First-principles data

Ag4CuAl5 in #187 was studied in DFT-PBEsol, where its lattice parameter a equals 2.902 Å and its c lattice constant equals 21.52 Å.
PtNiTe2 in #160 (at a (0001) biaxial strain of +1%) was studied in DFT (LDA), where its electronic DOS in a window of about ±0.4 eV centered on the Fermi energy equals 0.530 states/eV per atom.